{"formula": "gas-phase reaction Si(CH3)3(N(CH3)2) + Si(NH2)(OSiH3)3 → Si(CH3)3(NH2) + Si(OSiH3)3(N(CH3)2)", "case": "second reactant: a molecular model of an amino group on oxide; surface modeled: silicon oxynitride", "xc": "ωB97M-V//ωB97X-D3(BJ)", "Eckart transmission coefficient for the highest-energy transition state at 100 °C": 1, "Eckart transmission coefficient for the highest-energy transition state at 200 °C": 1, "Eckart transmission coefficient for the highest-energy transition state at 300 °C": 1, "Eckart transmission coefficient for the highest-energy transition state at 400 °C": 1}
{"formula": "gas-phase reaction MoCl5 + Si(OH)(OSiH3)3 → Mo(OSi(OSiH3)3)Cl4 + HCl", "case": "second reactant: a molecular model of a lone silanol; surface modeled: silica", "xc": "ωB97M-V//ωB97X-D3(BJ)", "Eckart transmission coefficient for the highest-energy transition state at 100 °C": 1, "Eckart transmission coefficient for the highest-energy transition state at 200 °C": 1, "Eckart transmission coefficient for the highest-energy transition state at 300 °C": 1, "Eckart transmission coefficient for the highest-energy transition state at 400 °C": 1}
{"formula": "gas-phase silyl group transfer between SiCl₄ and SiH₄ producing SiH₃SiCl₃ and HCl", "xc": "ωB97M-V//ωB97X-D3(BJ)", "Eckart transmission coefficient for the highest-energy transition state at 100 °C": 2, "Eckart transmission coefficient for the highest-energy transition state at 200 °C": 1.5, "Eckart transmission coefficient for the highest-energy transition state at 300 °C": 1.3, "Eckart transmission coefficient for the highest-energy transition state at 400 °C": 1.2}
{"formula": "the gas-phase ligand exchange MoO2Br2 + Al(CH3)3 → MoO2(CH3)Br + Al(CH3)2Br", "xc": "ωB97M-V//ωB97X-D3(BJ)", "Eckart transmission coefficient for the highest-energy transition state at 100 °C": 1, "Eckart transmission coefficient for the highest-energy transition state at 200 °C": 1, "Eckart transmission coefficient for the highest-energy transition state at 300 °C": 1, "Eckart transmission coefficient for the highest-energy transition state at 400 °C": 1}
{"formula": "gas-phase reaction Hf(MeCp)2(CH3)2 + cyclo[NHSiH2NHSiH2] → Hf(cyclo[NSiH2NHSiH2])(MeCp)2(CH3) + CH4", "case": "second reactant: a molecular model of a silazane ring of two Si; surface modeled: silicon nitride", "xc": "ωB97M-V//ωB97X-D3(BJ)", "Eckart transmission coefficient for the highest-energy transition state at 100 °C": 2.5, "Eckart transmission coefficient for the highest-energy transition state at 200 °C": 1.7, "Eckart transmission coefficient for the highest-energy transition state at 300 °C": 1.4, "Eckart transmission coefficient for the highest-energy transition state at 400 °C": 1.3}
{"formula": "gas-phase reaction Hf(CH3O)(MeCp)2(CH3) + HOSiH2OSiH2OH → Hf(OSiH2OSiH2OH)(MeCp)2(CH3) + CH3OH", "case": "second reactant: a molecular model of a pair of neighbouring silanols; surface modeled: silica", "xc": "ωB97M-V//ωB97X-D3(BJ)", "Eckart transmission coefficient for the highest-energy transition state at 100 °C": 1, "Eckart transmission coefficient for the highest-energy transition state at 200 °C": 1, "Eckart transmission coefficient for the highest-energy transition state at 300 °C": 1, "Eckart transmission coefficient for the highest-energy transition state at 400 °C": 1}
{"formula": "gas-phase reaction Hf(CH3O)3Cp + B(OH)(OSiH3)2 → Hf(OB(OSiH3)2)(CH3O)2Cp + CH3OH", "case": "second reactant: a molecular model of boron's hydroxyl; surface modeled: silica", "xc": "ωB97M-V//ωB97X-D3(BJ)", "Eckart transmission coefficient for the highest-energy transition state at 100 °C": 1, "Eckart transmission coefficient for the highest-energy transition state at 200 °C": 1, "Eckart transmission coefficient for the highest-energy transition state at 300 °C": 1, "Eckart transmission coefficient for the highest-energy transition state at 400 °C": 1}
{"formula": "gas-phase silyl group transfer between MoOF₄ and SiH₄ producing MoO(SiH₃)F₃ and HF", "xc": "ωB97M-V//ωB97X-D3(BJ) (ωB97X-V for some structures)", "Eckart transmission coefficient for the highest-energy transition state at 100 °C": 3.1, "Eckart transmission coefficient for the highest-energy transition state at 200 °C": 1.9, "Eckart transmission coefficient for the highest-energy transition state at 300 °C": 1.5, "Eckart transmission coefficient for the highest-energy transition state at 400 °C": 1.4}
{"formula": "gas-phase ligand exchange between Pt(CH₃)₂(CO)₂ and AlCl₃ to form Pt(CH₃)Cl(CO)₂ and Al(CH₃)Cl₂", "xc": "ωB97M-V//ωB97X-D3(BJ)", "Eckart transmission coefficient for the highest-energy transition state at 100 °C": 1, "Eckart transmission coefficient for the highest-energy transition state at 200 °C": 1, "Eckart transmission coefficient for the highest-energy transition state at 300 °C": 1, "Eckart transmission coefficient for the highest-energy transition state at 400 °C": 1}
{"formula": "gas-phase silyl group transfer between SiH₃N(CH₃)₂ and SiHCl₃ producing CH₃N(CH₃)SiH₂SiCl₃ and H₂", "xc": "ωB97M-V//ωB97X-D3(BJ)", "Eckart transmission coefficient for the highest-energy transition state at 100 °C": 2.4, "Eckart transmission coefficient for the highest-energy transition state at 200 °C": 1.7, "Eckart transmission coefficient for the highest-energy transition state at 300 °C": 1.4, "Eckart transmission coefficient for the highest-energy transition state at 400 °C": 1.3}
{"formula": "TaF₅ + SiCl₃ → TaF₄ + SiCl₃F (abstraction, gas phase)", "xc": "ωB97M-V//ωB97X-D3(BJ)", "Eckart transmission coefficient for the highest-energy transition state at 100 °C": 1, "Eckart transmission coefficient for the highest-energy transition state at 200 °C": 1, "Eckart transmission coefficient for the highest-energy transition state at 300 °C": 1, "Eckart transmission coefficient for the highest-energy transition state at 400 °C": 1}
{"formula": "gas-phase ligand exchange between SnCl₄ and SiH₂Cl₂ to form SnHCl₃ and SiHCl₃", "xc": "ωB97M-V//ωB97X-D3(BJ)", "Eckart transmission coefficient for the highest-energy transition state at 100 °C": 1, "Eckart transmission coefficient for the highest-energy transition state at 200 °C": 1, "Eckart transmission coefficient for the highest-energy transition state at 300 °C": 1, "Eckart transmission coefficient for the highest-energy transition state at 400 °C": 1}
{"formula": "the gas-phase insertion Ti(CH3)Cl3 + SiH2 → Ti(SiH2Cl)(CH3)Cl2", "xc": "ωB97M-V//ωB97X-D3(BJ)", "Eckart transmission coefficient for the highest-energy transition state at 100 °C": 1, "Eckart transmission coefficient for the highest-energy transition state at 200 °C": 1, "Eckart transmission coefficient for the highest-energy transition state at 300 °C": 1, "Eckart transmission coefficient for the highest-energy transition state at 400 °C": 1}
{"formula": "gas-phase reaction MoH2Cp2 + Si(OH)(OSiH3)3 → MoHCp2(OH) + SiH(OSiH3)3", "case": "second reactant: a molecular model of a lone silanol; surface modeled: silica", "xc": "ωB97M-V//ωB97X-D3(BJ)", "Eckart transmission coefficient for the highest-energy transition state at 100 °C": 1.1, "Eckart transmission coefficient for the highest-energy transition state at 200 °C": 1.1, "Eckart transmission coefficient for the highest-energy transition state at 300 °C": 1, "Eckart transmission coefficient for the highest-energy transition state at 400 °C": 1}
{"formula": "gas-phase silyl group transfer between WBr₅ and SiH₄ producing W(SiH₃)Br₄ and HBr", "xc": "ωB97M-V//ωB97X-D3(BJ)", "remark": "a structure keeps a stray imaginary mode", "Eckart transmission coefficient for the highest-energy transition state at 100 °C": 1.1, "Eckart transmission coefficient for the highest-energy transition state at 200 °C": 1.1, "Eckart transmission coefficient for the highest-energy transition state at 300 °C": 1, "Eckart transmission coefficient for the highest-energy transition state at 400 °C": 1}
{"formula": "gas-phase abstraction Cu(iPr-amd) + CH3 → Cu(CH3CH(CH3)NC(CH2)NCH(CH3)CH3) + CH4", "case": "iPr-amd: N,N'-diisopropylacetamidinate", "xc": "ωB97M-V//ωB97X-D3(BJ)", "Eckart transmission coefficient for the highest-energy transition state at 100 °C": 9.8, "Eckart transmission coefficient for the highest-energy transition state at 200 °C": 3.8, "Eckart transmission coefficient for the highest-energy transition state at 300 °C": 2.4, "Eckart transmission coefficient for the highest-energy transition state at 400 °C": 1.9}